Calculated properties

crystal, symmetry, system, theory, remark, result
bare monoclinic-phase ZrO2 (-111) substrate, -, "Mg atom (bonded to 3 C, and to 3 O of the surface) of intact adsorbed MgCp2, coverage 0.75 × 10¹⁴ cm⁻²", HSE06 ΔSCF on r2SCAN+rVV10 geometries, "not checked against measurements; partly dissociated, with a bond stretched by over 18%", Mg 2p3/2 XPS shift relative to Mg bonded to 10 C in magnesocene vapor -1.35 eV
hexagonal La2O3(0001) with no adsorbates, -, "etch step *OH + *OH → *O + H2O(g) (H2O forming from OH and a neighbouring OH; once the site has reacted with 2 HBr), periodic slab with a lateral area of 1.20 nm²", HSE06-D3(BJ)//r2SCAN+rVV10, -, "computed thin-slab bandgap (transition state, surface states included) 5.12 eV; computed thin-slab band gap including surface states after the reaction step and removal of any gaseous product 5.07 eV; E_HOMO − E_vac of the slab (after the step, any gaseous product desorbed) -7.09 eV; lowest unoccupied eigenvalue of the reacted slab, referenced to the vacuum level, with no gas-phase products present -2.01 eV"
clean InAs(110), -, "surface In atom (bonded to 3 As, and to C of the adsorbate; 0.1 Å below the adsorbate-free surface's top heavy atom) beside the adsorbed product of the step InMe3 → InMe2* + Me*, coverage 0.64 × 10¹⁴ cm⁻²", HSE06 ΔSCF on r2SCAN+rVV10 geometries, "its lab check passed, but had no case like this; its calibration, in a metal, may not carry over; the product may have lower forms", "E_B(In 3d5/2) (adsorbate-free surface E_vac = 0, calibrated to one experimental line) 448.63 eV"
"α-quartz SiO2(0001) with 9.7 geminal silanols per nm², after 6.3 exchanges per nm² of OH for F", -, "one impact of a neutral 50 eV Ar atom, incident along the normal, on a line that passes 0.42 Å from F at the top and 1.70 Å from H 0.1 Å below the top, slab at 0 K, depths below the host's highest atom, negative above it", r2SCAN molecular dynamics, "one trajectory, not a mean", distance between the projectile and the closest atom at time 0.8 fs 3.25 angstrom; distance between the projectile and the closest atom at time 5 fs 2.60 angstrom; distance between the projectile and the closest atom at time 9.2 fs 1.98 angstrom; distance between the projectile and the closest atom at time 13.5 fs 1.47 angstrom; distance between the projectile and the closest atom at time 16.2 fs 1.37 angstrom; distance between the projectile and the closest atom at time 20.2 fs 1.58 angstrom
cation-codoped polar orthorhombic HfO2 containing Y (12.5% of cation sites) and Mo (6.25% of cation sites), -, "zero pressure, single Hf26Y4Mo2O64 SQS realization, uniform (no nucleation or domain walls) switching through the tetragonal phase", r2SCAN+rVV10, not checked against measurements, total energy change on polarization reversal with the dopant configuration frozen 1.2 meV per formula unit; spontaneous polarization P_s (half the switched charge along c) 48.9 μC cm⁻²
V2N, P-31m, gallium hopping between interstitial positions, r²SCAN, -, QTAIM charge of Ga in the ground-state configuration -0.99 e; local magnetic moment on Ga in the most stable configuration 0 μB; ground-state relaxation volume 17.5 Å3; d_min(Ga-V) in the lowest-energy configuration 2.20 angstrom
MgO, Fm-3m, "vacancy of O, net spin 1 μB at charge +1 and 0 μB at charge 0", DD-r2SCAN, -, configuration-coordinate difference ΔQ between the q = +1 and q = 0 equilibrium geometries 1.32 amu^½ Å; largest atomic displacement between the +1 and 0 charge states 0.09 angstrom
amorphous In-Ga-Zn oxide (In:Ga:Zn = 1:4:1), -, "O atom (neighbours Ga at 1.87 Å (which has 4 O), Zn at 1.93 Å (4 O), In at 2.23 Å (6 O); 1.43 Å from the defect) at an O vacancy (charge +2; the missing O was bonded to 2 Ga and 1 Zn; nearest metals Zn at 2.0 Å, Ga at 2.3 Å, Ga at 2.6 Å, In at 3.0 Å and Ga at 3.7 Å), 1 eV broadening, energy scale calibrated to ZnO's measured peak", r2SCAN with a full core hole, not checked against measurements; a learned potential made the glass; includes a lasting rearrangement of the glass, O K-edge absorption cross section at the 1st of 3 peaks 1.19 Mb; X-ray absorption cross-section σ at the 2nd of 3 O K-edge peaks 0.81 Mb; peak absorption cross section σ_peak at the oxygen K edge (3rd peak out of 3) 0.39 Mb
CuAu-type GaInAs2, -, "point defect As_Ga, net spin moment: 1 μB for charge +1, 0 μB for charge 0", r²SCAN, one charge would lose its carrier to a band; such values missed their lab check, photoluminescence linewidth at 0 K for recombination of a valence-band hole with the defect in charge state 0 0.10 eV
"aqueous conversion of [Ba(C5H7O2)(H2O)7]⁺ (distorted capped square antiprismatic, singlet, ligand bound by 2 carbonyl O) to [Ba(C5H7O2)(H2O)5]⁺ (pentagonal bipyramidal, singlet, ligand bound by 2 carbonyl O)", -, "balanced by liquid water; ligand, in any protonation state: acetylacetonate", r2SCAN-D4/SMD//B3LYP-D4 with no outer waters, not checked against measurements, change in standard Gibbs free energy at 25 °C -1.2 kJ mol⁻¹
"(110) face of zinc-blende ZnS covered with one H2S per outermost zinc atom, with one in three molecules dissociated into SH and H", -, "band of the S-H stretch of hydrogen-bonded SH2 bonded to Zn (the lower in wavenumber of 2 such; one mode per cell), lateral cell size 1.2 nm²", rev-vdW-DF2, -, average length of the stretching bonds 1.404 angstrom
"a single Ag adatom on Si(111), with one Cl on each top Si atom", -, -, transition-state theory on r2SCAN+rVV10, this method missed its lab check on barriers; may depend on the cell and k-mesh, hopping rate per path in the easiest direction at 25 °C 8.8e+09 s⁻¹; hopping rate per path in the easiest direction at 100 °C 2.5e+10 s⁻¹; hopping rate per path in the easiest direction at 250 °C 8.6e+10 s⁻¹
IrCl3 adsorbed on Ir(111) with a precoverage of 7.8 CH3 nm⁻², -, simulation cell of 1.03 nm² in the surface plane, rev-vdW-DF2, this method missed its lab check on clean surfaces; it may split as it lands, adsorption energy difference from the bare surface (positive if weaker) 2.31 eV
monoclinic (P21/c) Hf0.75Zr0.25O2 with Si on 3.12% of the cation sites, -, "stress-free, one quasi-random Hf23Zr8SiO64 cell", HSE06 on r2SCAN+rVV10 geometries, not checked against measurements, highest occupied state relative to that of the ferroelectric Pca2_1 phase (anion alignment) 0.07 eV; ΔE_C relative to the polar Pca21 phase (aligned at the anions) -0.20 eV
polar orthorhombic (Pca21) Hf0.5Zr0.5O2, -, "+3% biaxially strained (011) film, disorder represented by a single Hf16Zr16O64 SQS, concerted polarization flip, polar and spacer layers exchanging roles", r2SCAN+rVV10, -, volume per cation site at the transition state 35.27 Å3; computed band-gap energy (at the transition state) 4.9 eV
wurtzite GaN, -, "point defect Rh_Ga, q = 0, S = 1, approx. C3v", DD-PBE0 on HSE06 geometries, -, N↑ − N↓ summed over all Ga atoms 0.09 electrons; N↑ − N↓ summed over all N atoms 0.65 electrons; N↑ − N↓ summed over all Rh atoms 1.25 electrons
HfHCp adsorbed on Hf/N-terminated HfN(100), -, -, optB88-vdW//rev-vdW-DF2, the same calculation in rev-vdW-DF2 missed its lab check, "ΔE_f (vs. Hf(s), CH4(g), H2(g)) 3.81 eV"
gaseous SnCl4(PMe3), -, name: tetrachloro(trimethylphosphine)tin, binary-encounter-Bethe (BEB) theory on G0W0 levels//ωB97X-D3(BJ), not checked against measurements, "k_iz (Maxwellian, T_e = 2 eV) 6.8e-16 m³/s; k_iz (Maxwellian, T_e = 3 eV) 6.1e-15 m³/s; k_iz (Maxwellian, T_e = 5 eV) 4.2e-14 m³/s; k_iz (Maxwellian, T_e = 10 eV) 2.2e-13 m³/s"
Cl elimination from adsorbed SiH2Cl2 to adsorbed SiH2Cl on Si-terminated NiSi2(111) already carrying 8.7 Cl/nm², -, simulation cell of 1.15 nm² in the surface plane, optB88-vdW//rev-vdW-DF2, "the same calculation in rev-vdW-DF2 missed its lab check on clean surfaces' barriers; the surface itself rearranges; the barrier may be too high, as the path starts above the reactants' lowest state; the layer rearranges into a higher form than its reference, and a lower one may exist", E_a from the adsorbed reactant 3.16 eV
"amorphous mixed oxide of indium, gallium and zinc in the atomic proportions 5:1:3", -, "In atom (with a share of the trapped electrons; neighbours O at 2.14, 2.19, 2.24 and 2.25 Å; nearest metal In at 2.91 Å; 2.26 Å from the defect) at an O vacancy holding one H (charge -1; as H on metal; the missing O was bonded to 2 In and 2 Zn; nearest metals Zn at 1.7 Å, Zn at 2.0 Å, In at 2.3 Å, In at 2.4 Å and Ga at 3.5 Å)", LAK on r2SCAN geometries, "such values missed their lab check, which had only other elements; a learned potential made the glass; it may ionize in a larger cell; metals trap two of the electrons, and in HSE06 such forms are almost never as stable as charge +1", ¹¹⁵In quadrupolar coupling constant C_Q -220 MHz; quadrupolar asymmetry parameter η_Q 0.78
short-circuited W(110)/Pca2_1-ZrO2(001)/W(110) heterostructure, -, "8 cation planes thick, bcc W strained to fit the film, abrupt single-domain model, polarization counted from cubic fluorite, with 1 O removed for each outermost cation at its top interface, polarized away from the top interface, at the interface that the polarization points away from", r2SCAN+rVV10, not checked against measurements, vertical distance between the outermost film cations and the electrode's surface plane 2.62 angstrom; first-layer buckling of the electrode 0.13 angstrom; σ_Bader (electrode half next to the interface) -3.72 e/nm²
SnSSe (S-Sn-Se from the bottom) on GaSe bilayer in AbbA CaB stacking, -, "anion positions in capital letters, lowest plane first, strained to remove the lattice mismatch", HSE06 on r2SCAN+rVV10 geometries, not checked against measurements, computed band-gap energy 1.0 eV
parallel bilayer of H-WTe2 on PtS2 in AbC AbA stacking, -, "anion positions in capital letters, lowest plane first, strained to remove the lattice mismatch", r2SCAN+rVV10, not checked against measurements, vertical distance between the nearest atomic planes of adjacent layers 3.261 angstrom; electrostatic potential step Δφ across the slab (vacuum above minus below) 338.2 mV; rigid-layer shear mode frequency 13.9 cm^-1; interlayer breathing mode frequency in the rigid-layer approximation 22.7 cm^-1; Δn_e transferred from the lower to the upper layer -10.32 ×10¹² cm⁻²
"amorphous mixed oxide of indium, gallium and zinc in the atomic proportions 3:2:1", -, "O atom (neighbours Ga at 1.86 Å (which has 4 O), In at 2.14 Å (5 O), In at 2.17 Å (5 O); 2.06 Å from the defect) at an O vacancy (charge +2; the missing O was bonded to 3 In; nearest metals In at 2.0 Å, In at 2.3 Å, In at 2.4 Å, Ga at 3.1 Å and Ga at 3.4 Å)", HSE06 on r2SCAN geometries, "such values missed their lab check; a learned potential made the glass; the sign means little, as η is near 1", ¹⁷O quadrupole coupling C_Q (eQV_zz/h) -3.95 MHz; quadrupolar asymmetry parameter η_Q 0.98
the reaction SiClF2* → SiClF* + F* on Co/Si-terminated CoSi2(110), -, -, r2SCAN+rVV10//rev-vdW-DF2, the same calculation in rev-vdW-DF2 missed its lab check, E_a from the adsorbed reactant 0.44 eV
Ta, Im-3m, argon hopping between interstitial positions, PBEsol + harmonic transition-state theory on rescaled r2SCAN geometries and vibrations, "not checked against measurements; most of the impurity would be trapped at vacancies, so a measured diffusivity would be lower", log10 of the diffusion coefficient in m²/s at 100 °C -15.8; log10 of the diffusion coefficient in m²/s at 400 °C -11.9; log10 of the diffusion coefficient in m²/s at 800 °C -10.1; activation energy for diffusion from the Arrhenius slope at 400 °C 0.65 eV; log10 of the diffusion pre-exponential factor D_0 (m²/s) at 400 °C -7.0
cation-codoped polar orthorhombic ZrO2 containing Ca (3.12% of cation sites) and W (3.12% of cation sites), -, "0 GPa, Zr30CaWO64 quasirandom supercell, single configuration, single domain, 1-axis on the long axis, 3-axis on the polarization vector as defined from cubic fluorite", r²SCAN, not checked against measurements, elastic stiffness constant C11 309 GPa; elastic stiffness constant C22 369 GPa; elastic stiffness constant C33 362 GPa; elastic stiffness constant C23 118 GPa; elastic stiffness constant C13 86 GPa; elastic stiffness constant C12 116 GPa
HfO2, Pca21, "N on O's site, on the O site with 4 Hf neighbours at a mean 2.18 Å, net spin 0 μB at charge +5 and 1 μB at charge +4, in a metastable form at charge +4", HSE, "it has rearranged away from the named sites; one charge is never the lowest (negative U); an unsure charge correction; the carrier changes its orbital on the way; a lower structure may be missing; such barriers missed their lab check, and real ones can be far lower", "activation barrier for capture of an electron at charge +5, Marcus model 0.13 eV; classical thermal barrier for hole capture from the 1D configuration-coordinate model, starting charge state +4 1.62 eV; ΔE_b for h⁺ capture (Marcus), initial charge state +4 1.08 eV"
α-AlF3(01-12) decorated with a single added AlF3 unit, -, "reaction Al* + 3 F* + 3 H2O(g) → Al(OH)3(g) + 3 HF(g) at the added Al atom (originally bonded to 5 F), lateral cell area of 1.92 nm²", rev-vdW-DF2//r2SCAN+rVV10, r2SCAN+rVV10 missed its lab check on which materials etch, "overall reaction energy, normalised to the number of atoms removed 4.26 eV"
a-InGaZnO4 at a low density of 5.24 g/cm³, -, "Ga atom (neighbours O at 1.84, 1.86 and 1.96 Å; nearest metal Zn at 2.74 Å; 1.85 Å from the defect) with the most spin in its sphere at an O vacancy holding one H (charge 0; as H on metal; the missing O was bonded to 2 Ga and 1 Zn; nearest metals Zn at 1.6 Å, Ga at 1.9 Å, Ga at 2.7 Å, Zn at 2.8 Å and Zn at 3.6 Å)", r²SCAN, a learned potential made the glass; this form is never the stable one in HSE06, local s spin magnetization inside the PAW sphere 0.135 electrons; on-site p spin magnetisation within the PAW radius 0.126 electrons; d-orbital spin population in the atom's PAW sphere 0.004 electrons
β-Si3N4(0001) with 6.0 NH2 and 6.0 NH per nm², -, "etch step (*N)2(*NH)SiF + HF(g) + NH3(g) → (*N)(*NH)SiF2 + *NH + NH3(g) (HF breaking the Si-N back bond (to *N), with NH3 as the proton's relay), 1.50 nm² cell", HSE06-D3(BJ)//r2SCAN+rVV10, r2SCAN+rVV10 missed its lab check on barriers; a higher saddle may lie on the way; the saddle covers only a later part of the step; the saddle covers only part of the step, "activation energy of the reverse reaction, measured from the adsorbed products 0.22 eV"
interstitial H near the interface of orthorhombic HfO2(100) on amorphous SiO2, -, "1.5 Å into the amorphous SiO2 from interface 2, bonded to 1 O at charge +1, bonded to 1 Hf + 1 Si at charge -1", TASK, one site in one model; shallow levels aren't counted; its depth differs with its charge, favoured charge state with the Fermi level at the valence band edge of orthorhombic HfO2 1 e; equilibrium defect charge state for E_F at the orthorhombic HfO2 CBM -1 e